crystal, symmetry, case, theory, calculated band gap [eV]
SbBiSeTe₂, -, "two-dimensional structure, two monolayers stacked with a 180° twist, tellurium above selenium", PBE+D3(BJ), 0.5
IrPtCo₂Si₄, "Pm, no. 6", "(2,2) superlattice", r2SCAN, 0.0
Bi2S3, -, "sheet, two layers, turned 180°, S over Bi", SCAN, 1.1
ordered Ba₀.₅Sr₀.₅ZrO₃, "P4/mmm, no. 123", -, HSE06@PBE, 5.1
ordered InSe₀.₅S₀.₅, -, "two-dimensional structure, two monolayers stacked with a 180° twist, selenium over hollow sites", PBE+D2, 1.2
Sc₄AlGaN₆, "Pmmn, no. 59", "(2,2) superlattice", PBE, 0.7
ThGeTe, "I4/mmm, no. 139", -, HSE06, 0.0
PtNiSiGe, "P2₁, no. 4", "(2,2) superlattice", r2SCAN, 0.0
ordered PbHf₀.₅Zr₀.₅O₃, "P4mm, no. 99", "(1,1) superlattice", LDA, 2.1
HfZrTi2N4, Cm, 1 + 1 superlattice, PBE, 0.0
Pt2SSeTe2, P3m1, -, PBEsol, 0.0
ZnMnS₂, "P3m1, no. 156", -, HSE06, 2.2
ordered Ga₀.₅Al₀.₅As₀.₅P₀.₅, "P4̄m2, no. 115", "(2,2) superlattice", HSE06@PBE, 2.1
WS₂ (tungsten disulfide), -, "two-dimensional structure, two monolayers stacked with a 180° twist, sulfur above tungsten", LDA, 1.3
CdCl₂ (cadmium chloride), -, two-dimensional structure, PBE+D3, 3.9
In₃GaAl₂Sb₃As₃, "Pmm2, no. 25", "(1,1) superlattice", WC, 0.0
ordered Hf₀.₅Zr₀.₅SnS₃Se, "P3m1, no. 156", "(2,2) superlattice", rev-vdW-DF2, 0.4
AlGaN2, P3m1, 1 + 1 superlattice, PBEsol, 2.8
Cd2MgZnTe4, P2221, 2 + 2 superlattice, HSE06@PBE, 2.0
MnCoPtNi, "P4/mmm, no. 123", -, PBE, 0.0
MoSe2, -, "sheet, two layers, turned 180°, Se over Se", LDA, 1.4
NaBiTe₂, "I4₁/amd, no. 141", -, PBEsol, 0.4
ordered In₀.₂₅Ga₀.₅Al₀.₂₅P, "Pm, no. 6", -, PBEsol+D3(BJ), 1.2
PbSe (lead selenide), -, "two-dimensional structure, two monolayers stacked with a 180° twist, lead over hollow sites", GLLB-SC, 0.7